First-principles data

Q: What does r2SCAN give for Eu$_{2}$TiWO$_{6}$ (space group #225)?
A: The theoretical density is 8.58 g cm⁻³, the E$_{hull}$ (compound itself excluded from the hull) is 83 meV atom⁻¹, the cohesive energy per atom is 6.42 eV/atom and the electronic DOS g(E$_{F}$) is 0.35 per eV per atom.

Task: estimate the r2SCAN result for Na$_{3}$Au$_{2}$O$_{4}$F (space group #12).
Answer: theoretical density 6.85 g cm⁻³, E$_{hull}$ (compound itself excluded from the hull) 24 meV atom⁻¹ and cohesive energy per atom 3.52 eV/atom

Task: estimate the r2SCAN+rVV10 result for Nb$_{2}$O$_{3}$I$_{4}$ (space group #5).
Answer: theoretical density 5.04 g cm⁻³, E$_{hull}$ (compound itself excluded from the hull) 84 meV atom⁻¹ and cohesive energy per atom 4.68 eV/atom

Task: estimate the PBE result for CsLiF2 (space group C2/c).
Answer: theoretical density 3.94 g cm⁻³, E$_{hull}$ (compound itself excluded from the hull) -9 meV atom⁻¹ and cohesive energy per atom 3.96 eV/atom

Task: estimate the r2SCAN+rVV10 result for CuS (copper(II) sulfide) (space group #216).
Answer: theoretical density 4.66 g cm⁻³, cohesive energy per atom 3.88 eV/atom and electronic DOS g(E$_{F}$) 0.807 per eV per atom
As measured, CuS (P63/mmc) has a cohesive energy of 668 kJ/mol (heats of formation). As measured, CuS (covellite, P63/mmc) has a density of 4.7 g/cm³ (specific gravity of mineral).

Q: What does r2SCAN give for Na$_{2}$BaGe$_{4}$ (space group #121)?
A: The theoretical density is 4.01 g cm⁻³, the E$_{hull}$ (compound itself excluded from the hull) is 101 meV atom⁻¹ and the cohesive energy per atom is 3.11 eV/atom.

Q: What does r2SCAN+U give for CoTiF$_{6}$ (space group #148)?
A: The theoretical density is 3.51 g cm⁻³ and the E$_{hull}$ (compound itself excluded from the hull) is -47 meV atom⁻¹.

Task: estimate the r2SCAN result for CuZnAl4Sb5 (space group I-4).
Answer: theoretical density 4.75 g cm⁻³, E$_{hull}$ (compound itself excluded from the hull) 106 meV atom⁻¹ and cohesive energy per atom 3.07 eV/atom